First-principles data

Compound  Space group  Method  Perceptual lightness L*  CIELAB a*  Color parameter b*  Metric chroma C*ab
La4Pd2In5  P2/m  r2SCAN meta-GGA  78  1  6  6